With RPBE, we obtain for pseudomorphic Nb/Pd(111) (remark: the same calculation in r2SCAN+rVV10 missed its lab check on wetting; the program warned about an electronic state; the slab's magnetism may be an artefact) a ΔE per atom for adding monolayer 1 from unstrained bulk metal (< 0 for wetting) of 0.24 eV, a formation energy per atom of monolayer 2 relative to the unstrained bulk metal of 0.07 eV, an areal energy cost of depositing the first monolayer from the bulk metal (negative if favorable) of 0.57 J/m2, an average energy per atom to desorb the whole first monolayer as free atoms of 6.14 eV and an energy of the substrate-capped first monolayer relative to the uncapped overlayer, per film atom of -1.08 eV.
With harmonic transition-state theory on optB88-vdW//rev-vdW-DF2, we obtain for the elementary step HCHO* + * → HCO* + H* on NbSi$_{2}$(10$\bar{1}$2) with Si termination (remark: the same calculation in rev-vdW-DF2 missed its lab check on barriers; the surface itself rearranges) a base-10 logarithm of the forward reaction rate constant in s⁻¹ at 200 °C of 2.0, a base-10 logarithm of the forward reaction rate constant in s⁻¹ at 300 °C of 4.0, a base-10 logarithm of the forward reaction rate constant in s⁻¹ at 400 °C of 5.4, a base-10 logarithm of the per-site reverse rate constant in s⁻¹ at 300 °C and unit coverages of 5.9 and a log10 of the reactive sticking probability at 300 °C of 0.0.
With PBEsol ΔSCF on r²SCAN+rVV10 geometries, we obtain for an Al atom (in C6H19AlHfN3O2; bonded to 2 O, and to 2 O of the surface) of the adsorbed product of the step Al-O-H* + Hf(NMe2)4 → Al-O-Hf(NMe2)3* + HNMe2 (earlier: AlMe3 monomer binds at O-H and loses Me as CH4, then H2O replaces the grafted group's Me with OH, releasing CH4 (twice)) on α-cristobalite SiO$_{2}$(101) slab with single (Q3) silanols at a coverage of 4.9 nm⁻² (coverage 0.61 per nm²) (remark: not checked against measurements; the product may have lower forms) a XPS chemical shift of Al 2p3/2 with respect to Al bound to 3 C in gaseous trimethylaluminium of 0.50 eV.
Calculations on Cu adatom on free-standing graphene with a divacancy having 4 edge C atoms substituted by O with rev-vdW-DF2 on r²SCAN+rVV10 geometries (remark: the same calculation in r2SCAN+rVV10 missed its lab check) yield an adsorption energy at the most stable site, relative to the isolated atom (positive = bound) of 0.73 eV, a transition-state energy for penetration relative to the free atom of -0.09 eV, a ΔE$_{min}$ (ref. adatom on pristine sheet) of -0.35 eV and a transition-state energy for passing through the sheet, relative to an adatom on the pristine sheet of 0.29 eV.
Calculations on the etch step CH3F(g) → CH3 (on 1 N) + F (on 1 Ga) (CH3F breaking its C-F bond) on uncovered GaN (10$\bar{1}$0) crystal face (0.99 nm² cell) with HSE06-D3(BJ)//r²SCAN+rVV10 (remark: not checked against measurements) yield a reactant adsorption energy (negative if bound) of -0.58 eV and a product energy minus the sum of the isolated reactant energies of -2.89 eV.
With r2SCAN, we obtain for an O atom (bonded to 1 In, 1 Ga and 1 Zn; 3.14 Å from the defect) at an O vacancy (charge 0; the missing O was bonded to 1 In, 1 Ga and 1 Zn; nearest metals Zn at 1.6 Å, Ga at 1.9 Å, In at 1.9 Å, Ga at 2.6 Å and Ga at 3.0 Å) in am-InGaZnO$_{4}$ (remark: such values missed their lab check; a learned potential made the glass) a ¹⁷O quadrupole coupling constant (C_Q) of 5.54 MHz and a η$_{Q}$ of 0.22.
Calculations on perovskite-type BaTiO$_{3}$ ((001) film clamped to the lattice of SrRuO3, space group P4mm) with r²SCAN+rVV10 (remark: not checked against measurements) yield an average bond length d$_{av}$ of Ba of 2.815 Å, a shortest bond distance involving barium of 2.770 Å, an effective number of neighbours coordinating barium of 11.7, a maximum Ba displacement from the ideal position of 0.13 Å, an average bond length d$_{av}$ of Ti of 1.935 Å and a shortest bond distance involving titanium of 1.822 Å.
Calculations on MeSO3H adsorbed on amorphous Al2O3 with 7.2 OH per nm² (coverage 0.90 per nm², intact) with r²SCAN+rVV10 (remark: one small patch, and a learned potential made the glass; the surface is metastable, as it has a lower form; at best metastable, as a reacted form is lower in r2SCAN+rVV10) yield a net Bader charge of the adsorbate of -0.10 e and a ΔE$_{vac}$ on adsorption of -0.01 eV.
With r²SCAN+rVV10, we obtain for free-standing HfO$_{2}$(111) (cubic P$\bar{4}$3m parent phase, thickness of 8 cation layers) (bare, held to its symmetry) (remark: not checked against measurements; keeps its phase only while its symmetry is held) a cation interlayer distance d_7,8, counted from the higher-vacuum-level face of 2.871 Å.
Calculations on a Cl atom (bonded to Sn; one of 2 alike) of gaseous tin dichloride (SnCl2) (isolated molecule) with r²SCAN ΔSCF on r²SCAN+rVV10 geometries yield a Cl 2p3/2 binding energy (referenced to the vacuum level, calibrated to one measured line) of 205.16 eV, a Cl 2p3/2 binding energy shift relative to Cl bonded to H in gas-phase HCl of -2.23 eV, an initial-state contribution to the Cl 2p3/2 core-level shift relative to Cl bonded to H in gas-phase HCl of -0.65 eV and a screening term in ΔE$_{B}$(Cl 2p3/2) relative to H-bound Cl in HCl(g) of -1.58 eV.
With r2SCAN, we obtain for As-site-doped InAs (F-43m) with 2.8×10²⁰ Ge atoms per cm³ (1.56% of that sublattice) (periodic array of neutral dopants, at the undoped r2SCAN+rVV10 lattice, no spin-orbit coupling) (remark: not checked against measurements) a doping-induced shift of the lowest VBM-derived level of -0.333 eV, a weight of the lowest split VBM level in the spectral function of 9 %, a doping shift ΔE$_{v}$ of the second-lowest-energy component of the split VB edge of 0.074 eV and a spectral weight in the next-to-lowest level arising from valence band edge splitting of 91 %.
Calculations on the reaction Mo(acac)* → Mo(CH3C(O)CC(CH3)O)* + H* on Mo(110) (acac: acetylacetonate) with r²SCAN+rVV10//rev-vdW-DF2 (remark: the same calculation in rev-vdW-DF2 missed its lab check) yield an E$_{a}$ from the adsorbed reactant of 0.60 eV.
Calculations on the Sn(OH)2 + H⁺ + 2e⁻ channel in the electron ionization of gas-phase SnH(OH)2 with PBE0-D3(BJ)//ωB97X-D3(BJ) (remark: not checked against measurements) yield a thermochemical threshold E$_{th}$(0 K) of 14.56 eV.
Calculations on the aqueous cleavage of the Si-N bond of SiF3-NHSiH3 (a cluster model of silicon nitride) by NH2OH (by its O) (3 further explicit waters, etchant at 1 mol/L, associative path) with r²SCAN-D4/SMD//B3LYP-D4 (remark: this method missed its lab check) yield a G(reactant complex) − G(separated reactants) at 25 °C of 22.8 kJ/mol, a ΔG of the first intermediate (adduct) vs. separated reactants at 25 °C of 11.3 kJ/mol, a TS2 free energy referenced to the free reactants (H-transfer step, T = 25 °C) of 15.7 kJ/mol, a G$_{rel}$ of intermediate 2 (adduct, 25 °C, reference: reactants at infinite separation) of -23.1 kJ/mol, a Gibbs free energy of TS3 (Si-O bond formation) relative to the separated reactants at 25 °C of 15.7 kJ/mol and a G$_{rel}$ of the 3rd intermediate (adduct, T = 25 °C, zero at isolated reactants) of 3.0 kJ/mol.
With PBEsol, we obtain for Y-doped polar orthorhombic ZrO$_{2}$ (Pca2₁) with Y on 6.25% of cation sites and charge-compensating vacancies on 1.56% of O sites ((001) film at -2% biaxial strain, one quasi-random Zr30Y2O63 cell, uniform polarization reversal with the polar and spacer layers swapping roles) (remark: the same calculation in r2SCAN+rVV10 missed its lab check; real films switch at far lower fields) an intrinsic coercive field from max. dE/dP along the path, forward switching of 7.8 MV/cm and a theoretical intrinsic coercivity from the steepest slope of the polarization-reversal path, backward of 5.8 MV/cm.
Calculations on gaseous YCl2(NEtMe) (name: dichloro(ethylmethylamido)yttrium) with binary-encounter-Bethe (BEB) theory on Hartree-Fock orbitals with an ωB97M-V threshold (remark: not checked against measurements; Hartree-Fock's electronic state may differ from DFT's) yield an electron-impact ionization rate constant (Maxwellian EEDF, T$_{e}$ = 2 eV) of 5.4e-16 m³/s, an electron-impact ionization rate constant (Maxwellian EEDF, T$_{e}$ = 3 eV) of 4.2e-15 m³/s, an electron-impact ionization rate constant (Maxwellian EEDF, T$_{e}$ = 5 eV) of 2.7e-14 m³/s and an electron-impact ionization rate constant (Maxwellian EEDF, T$_{e}$ = 10 eV) of 1.4e-13 m³/s.